First-principles data

r2SCAN+rVV10 gives an orthorhombic (Pca2_1) Hf0.5Zr0.5O2(001) ferroelectric capacitor with Mo(110) electrodes at zero bias (8 cation planes thick, ordered alloy, at -2% biaxial strain, bcc Mo strained to fit the film, abrupt single-domain model, polarization counted from cubic fluorite, at the interface that the polarization points away from) (remark: not checked against measurements) an areal density of Zr(film)–Mo(electrode) contacts of 11.8 per nm², a shortest Zr(film)–Mo(electrode) distance of 2.94 Å and an average Zr–Mo contact length (Zr in the film, Mo in the electrode) of 3.32 Å.